Computed values

HSE06 gives C on O's site next to Mg on Hf's site in HfZrO4 (Pc) (polar orthorhombic phase, Hf and Zr in alternate (001) planes, charge -1, spin 1/2, on the O site with 2 Hf and 1 Zr at a mean 2.11 Å, about C1 symmetry, nucleus: Zr with 7 O at 2.02 to 2.28 Å and 1 C at 2.54 Å, 2.54 Å from the atom with the most spin) (remark: the isotropic part lacks core polarization) an axial ⁹¹Zr hyperfine coupling b (A∥ = a + 2b) of -1.42 MHz.
DD-PBE0 on HSE06 geometries gives N_O–N_O in monoclinic ZrO2 (P2_1/c) (charge -1, spin 1/2, on the O site with 4 Zr at a mean 2.21 Å and the O site with 4 Zr at a mean 2.21 Å, about Ci symmetry, nucleus: Zr with 6 O at 2.07 to 2.27 Å and 1 N at 2.27 Å, 2.27 Å from the atom with the most spin, mean of 2 alike) (remark: this charge is never the stable one; the isotropic part lacks core polarization) an axial ⁹¹Zr hyperfine coupling b (A∥ = a + 2b) of -3.24 MHz.
HSE06 gives Y_Hf–Zr_Hf in polar orthorhombic HfO2 (Pca2_1) (charge +1, spin 1, about C1 symmetry, nucleus: Zr with 7 O at 2.03 to 2.26 Å, part of the defect, 4.37 Å from the atom with the most spin) (remark: the electron may be partly the host's own; the isotropic part lacks core polarization) an axial ⁹¹Zr hyperfine coupling b (A∥ = a + 2b) of 0.07 MHz.
r2SCAN on HSE06 geometries predicts that Zr_Si–Li_i in quartz (SiO2) (P3_221) (charge 0, spin 1/2, about C2 symmetry, nucleus: Zr with 4 O at 1.95 to 2.08 Å, part of the defect and with the most spin) (remark: hardly checked against measurements for such a metal; the orbital term is left out, and may be large; the isotropic part lacks core polarization; in a test radical the isotropic part was over 25% off the all-electron value) has an axial ⁹¹Zr hyperfine coupling b (A∥ = a + 2b) of 11.4 MHz.